Computed values

transition-state theory on r2SCAN+rVV10 run on a-SiO₂ (4.1 OH/nm²), reaction O-H* + Ru(tmm)(CO)3 → O-Ru(CO)3(tmm·H)* (Ru(tmm)(CO)3 = tricarbonyl(trimethylenemethane)ruthenium) at a full inhibitor layer of phenol (bound by phenol + OH* → C6H5O* + H2O; 4.1 per nm²), less one molecule per cell,, 1.45 nm² cell, gas at 10 Pa (remark: not checked against measurements; from a constrained structure, not a true saddle; one patch of a glass that a learned potential made; the product can fall back, so it assumes a further step that takes 1 s; the slab has a lower form; with estimated vibrations) finished: log10(net TOF / s⁻¹) at 150 °C, without competing reactions = -29.2, log10(net TOF / s⁻¹) at 250 °C, without competing reactions = -26.3, log10(net TOF / s⁻¹) at 350 °C, without competing reactions = -24.4